Computed values

Re₄Al₃ [#129]; r2SCAN; enthalpy of formation -0.3 eV atom⁻¹
Mg₂Hg₂Te₃I₂ [#115]; r2SCAN+rVV10; enthalpy of formation -0.7 eV atom⁻¹
ZnIn [#166]; G0W0 from r2SCAN; hot-electron lifetime at 2 eV (G0W0) 13.4 fs; G0W0 electron inelastic mean free path at 2 eV 20.5 nm; G0W0 electron inelastic mean free path at 5 eV 4.8 nm; quasihole lifetime at 2 eV from one-shot GW 13.9 fs; hole λ_inel (2 eV, G₀W₀) 20.1 nm
ZnNi₄O₅ [#166]; r2SCAN+U; theoretical density 6.30 g cm⁻³; decomposition energy ΔE_d (compound minus competing phases) 129 meV/atom
Pd₃H₂ [#167], (0001) slab; r2SCAN (remark: perhaps lowered by a distortion); surface energy γ 0.8 J/m²
cesium metaphosphate (CsPO₃) [#114]; r2SCAN; theoretical density 3.78 g cm⁻³; decomposition energy ΔE_d (compound minus competing phases) 17 meV/atom; cohesion energy 4.95 eV atom⁻¹
HgZn₃Te₄ [#121], carriers: both; HSE06 with spin-orbit coupling where it matters, averaged at 300 K; average effective mass of holes with the HSE06 hybrid functional 0.45 m₀
KCuO2 [Cmcm], temperature: 300; Boltzmann equation in PET-MAD, on a structure that the potential relaxed and DFT didn't; relative coherence contribution to the lattice thermal conductivity at 300 K (BTE, machine-learned potential) 7.00 %; four-phonon scattering rate normalized to the total rate for heat-carrying phonons at 300 K (BTE with MLP force constants) 21.0 %; κ-weighted median phonon MFP (MLIP, BTE, 300 K) 5.3 nm; κ_L along a at 300 K (MLIP, BTE) 1.07 W/(m·K); lattice thermal conductivity along the b axis at 300 K from the Boltzmann transport equation with a machine-learning potential 1.75 W/(m·K); MLIP-based BTE lattice thermal conductivity along c at 300 K 9.31 W/(m·K)